Formula	Symmetry	Functional	Nv*K* for holes (HSE06)	HSE06 hole effective mass along the lightest direction [mₑ]	Largest eigenvalue of the HSE06 hole effective mass tensor [mₑ]	Minimum same-k energy spacing between the topmost valence band and the next near the valence band maximum in HSE06 [eV]	Assured HSE06 complexity factor for holes	Assured hole density-of-states effective mass (HSE06) [mₑ]
MgGeAs2	I-42d	HSE06	0.9	0.21	0.48	0.12	0.9	0.32
GeTe2	I-42d	HSE06	0.9	0.28	0.57	0.22	0.9	0.40
HgCuAgSiSe4	I-4	HSE06	0.9	0.84	0.89	0.03	0.9	0.83
luzonite Ga0.75Al0.25As	P-43m	HSE06	2.0	0.42	0.42	0.00	2.0	0.68
ordered Mg0.5Hg0.25Zn0.25Se	I-42m	HSE06	1.3	0.86	1.02	0.02	1.3	1.07
sulvanite-type Cu3VTe4	P-43m	HSE06	2.0	0.46	0.46	0.00	2.0	0.74
BSb	F-43m	HSE06	2.1	0.30	0.30	0.00	2.1	0.51
Pt4SeS3	P-4m2	HSE06	1.5	0.48	6.67	0.05	1.5	0.90